Simulation summary

reaction HSO2(g) + e⁻ → S(O)H⁺(g) + O⁻(g) + e⁻ by PBE0-D3(BJ)//ωB97X-D3(BJ) (remark: not checked against measurements) => reaction threshold energy from thermochemistry at 0 K 12.66 eV
the gas-phase dissociative ionization e⁻ + WO2I → WO2⁺ + I + 2 e⁻ by B2GP-PLYP-D3(BJ)//ωB97X-D3(BJ) (remark: not checked against measurements) => reaction threshold energy from thermochemistry at 0 K 12.21 eV
e + RhCl2(NH2) → Cl + RhCl(NH2)+ + 2e (dissociative ionization, gas phase) by r2SCAN-D4//ωB97X-D3(BJ) (remark: not checked against measurements; a ground state's spin is unsure) => reaction threshold energy from thermochemistry at 0 K 11.61 eV
electron-impact cleavage of gaseous [LiBr]2 into the monomer cation LiBr⁺, a neutral LiBr monomer and 2 outgoing electrons by ωB97M-V//ωB97X-D3(BJ) (remark: not checked against measurements) => reaction threshold energy from thermochemistry at 0 K 10.97 eV